* K$_2$Se$_3$ (dipotassium triselenide) (Cc, #9), arsenic incorporated on the selenium sublattice (As$_\text{Se}$) (5-fold site), 1/18 substitution: PBEsol net spin moment of the cell 1 μB, largest spin moment on one atom 0.235 μB